When InGa4BAs6 in Pm is calculated with PBEsol (remark: doubtful: the cell and its end members may not have kept one structure), the energy of mixing from In5BAs6 and Ga5BAs6 in the Pm structure is 13.11 meV/atom.